First-principles data

compound; case; functional; remark; energy per unit length of a shear soliton (FK model) [eV/nm]; tensile domain wall energy (Frenkel-Kontorova model) [eV/nm]; tensile DW width (FK model) [nm]
bilayer In2S3 in the α-In2Se3 structure, fourfold sides pointing away from the interface, on the sliding path from AbBcA BaCcB to AbBcA CbAaC stacking; biaxial strain of -2%, stacking sequence read from the bottom up, capital letters denote anions; optB86b-vdW; "not checked against measurements; a layer's own planes slip at some shifts, so it may keep its form only by symmetry"; 0.662; 1.245; 6.50